Calculated properties

- TiTeSe in P3m1, no. 156: isotropic Eliashberg theory in PBEsol Tc (isotropic Migdal–Eliashberg) 0.1 K